crystal & symmetry & functional & remark & result \\
\hline
Cl$_6$MnTi$_2$ & C2/m & r²SCAN+U+rVV10 & - & largest local moment 4.49 μB; net magnetization 0.00 T \\
F$_{12}$Ra$_2$Rb$_2$V$_3$ & P-3m1 & r²SCAN+rVV10 & the magnetic order is undecided & largest local moment 2.11 μB; net magnetization 0.00 T; ferromagnetic stabilization energy relative to the lowest competing magnetic order -278 meV per magnetic atom \\
BrClGd & P6$_3$mc & r²SCAN+rVV10 & - & largest local moment 7.30 μB; net magnetization 0.00 T; ferromagnetic stabilization energy relative to the lowest competing magnetic order -1 meV per magnetic atom \\
Co2RhPt2 & P41212 & r²SCAN & - & largest local moment 2.21 μB; net magnetization 1.06 T; magnitude of the spin polarisation of the Fermi-level density of states 58 %; ferromagnetic stabilization energy relative to the lowest competing magnetic order 151 meV per magnetic atom \\
CoF$_6$Pt & R-3 & r²SCAN & - & largest local moment 2.61 μB; net magnetization 0.36 T; ferromagnetic stabilization energy relative to the lowest competing magnetic order 2 meV per magnetic atom \\
FeLa$_2$NaO$_6$ & R-3 & r²SCAN+U & - & largest local moment 2.68 μB; net magnetization 0.00 T; ferromagnetic stabilization energy relative to the lowest competing magnetic order -4 meV per magnetic atom \\
O$_8$Th$_3$U & Cmmm & r²SCAN & the magnetic order is undecided & largest local moment 1.73 μB; net magnetization 0.13 T; ferromagnetic stabilization energy relative to the lowest competing magnetic order 0.0 meV per magnetic atom \\
AgF$_4$Rb$_2$ & Cmce & r²SCAN & the magnetic order is undecided & largest local moment 0.57 μB; net magnetization 0.09 T; ferromagnetic stabilization energy relative to the lowest competing magnetic order 0.0 meV per magnetic atom \\
Cu$_2$F$_3$HO & Pc & r²SCANh & - & largest local moment 0.78 μB; net magnetization 0.00 T; ferromagnetic stabilization energy relative to the lowest competing magnetic order -15 meV per magnetic atom \\
CeCoF$_6$ & R-3 & r²SCAN+U & the magnetic order is undecided & largest local moment 2.65 μB; net magnetization 0.00 T; ferromagnetic stabilization energy relative to the lowest competing magnetic order 0.0 meV per magnetic atom \\
N$_2$TiV & Fd-3m & r²SCAN & - & largest local moment 1.40 μB; net magnetization 0.00 T; magnitude of the spin polarisation of the Fermi-level density of states 0.0 %; ferromagnetic stabilization energy relative to the lowest competing magnetic order -174 meV per magnetic atom \\
LiO$_5$V$_2$ & C2/m & r²SCAN+U & the magnetic order is undecided & largest local moment 0.63 μB; net magnetization 0.13 T; ferromagnetic stabilization energy relative to the lowest competing magnetic order 0.0 meV per magnetic atom \\
Ir$_4$Ni$_3$Re$_2$ & P4/mmm & r²SCAN & - & largest local moment 0.72 μB; net magnetization 0.09 T; magnitude of the spin polarisation of the Fermi-level density of states 3 %; ferromagnetic stabilization energy relative to the lowest competing magnetic order 8 meV per magnetic atom \\
F$_6$InNaNi & P321 & r²SCAN+U & the magnetic order is undecided & largest local moment 1.75 μB; net magnetization 0.20 T; ferromagnetic stabilization energy relative to the lowest competing magnetic order 0.0 meV per magnetic atom \\
NiAs-type FeSb & P63/mmc & r²SCAN & - & largest local moment 2.51 μB; net magnetization 0.00 T; magnitude of the spin polarisation of the Fermi-level density of states 0.0 %; ferromagnetic stabilization energy relative to the lowest competing magnetic order -135.1 meV per magnetic atom \\
Cu$_2$O$_3$Tc & C2/m & r²SCAN+rVV10 & - & largest local moment 1.67 μB; net magnetization 0.00 T; ferromagnetic stabilization energy relative to the lowest competing magnetic order -8.8 meV per magnetic atom \\